- monoclinic C$_{14}$H$_{11}$ClN$_2$O$_4$S (P2$_1$): r2SCAN+rVV10 average C Bader charge 0.16 e, average H Bader charge 0.25 e, average O Bader charge -1.30 e, average N Bader charge -1.37 e, average S Bader charge 3.22 e, average Cl Bader charge -0.23 e
- Fe2SnBr6Cl2 (P-3): r2SCAN+U+rVV10 average Fe Bader charge 1.47 e, average Sn Bader charge 1.25 e, average Br Bader charge -0.52 e, average Cl Bader charge -0.52 e
- K2LiCuCl6 (P21/c): r2SCAN+rVV10 average K Bader charge 0.87 e, average Li Bader charge 0.91 e, average Cu Bader charge 1.05 e, average Cl Bader charge -0.62 e
- rhombohedral CuSr$_2$O$_2$Br (R-3m): r²SCAN average Sr Bader charge 1.58 e, average Cu Bader charge 0.42 e, average O Bader charge -1.38 e, average Br Bader charge -0.82 e
- orthorhombic In$_4$Pd$_2$MgCa (Amm2): r²SCAN average Ca Bader charge 1.38 e, average Mg Bader charge 1.51 e, average Pd Bader charge -1.29 e, average In Bader charge -0.08 e
- monoclinic CoCr$_2$V$_8$ (C2/m): r²SCAN average V Bader charge 0.32 e, average Cr Bader charge -0.56 e, average Co Bader charge -1.42 e
- orthorhombic Al$_6$AuRu$_5$ (Immm): r²SCAN average Ru Bader charge -2.14 e, average Au Bader charge -1.65 e, average Al Bader charge 2.06 e
- orthorhombic calcium zirconate: r²SCAN average Ca Bader charge 1.60 e, average Zr Bader charge 2.65 e, average O Bader charge -1.42 e
- triclinic Nb$_3$S$_5$ (P1): r²SCAN average Nb Bader charge 1.61 e, average S Bader charge -0.96 e
- PdNb3S6 (R-3): r²SCAN average Pd Bader charge 0.38 e, average Nb Bader charge 1.76 e, average S Bader charge -0.94 e
- trigonal SnCsSbF$_6$ (P3): r²SCAN average Cs Bader charge 0.94 e, average Sn Bader charge 1.57 e, average Sb Bader charge 2.22 e, average F Bader charge -0.79 e
- monoclinic Y$_5$Lu$_{11}$O$_{24}$ (C2): r²SCAN average Lu Bader charge 2.18 e, average Y Bader charge 2.22 e, average O Bader charge -1.46 e
- Cs3As2Cl9 (P-3m1): r2SCAN+rVV10 average Cs Bader charge 0.88 e, average As Bader charge 1.36 e, average Cl Bader charge -0.60 e
- tetragonal Zn$_4$Sc (I4/mmm): r²SCAN average Sc Bader charge 1.56 e, average Zn Bader charge -0.39 e
- monoclinic NpCeAsO (P2$_1$): r2SCAN+rVV10 average Ce Bader charge 1.70 e, average Np Bader charge 1.36 e, average As Bader charge -1.66 e, average O Bader charge -1.39 e
- orthorhombic SnBeAsP (I2$_1$2$_1$2$_1$): r²SCAN average Be Bader charge 1.59 e, average Sn Bader charge 0.90 e, average As Bader charge -1.16 e, average P Bader charge -1.34 e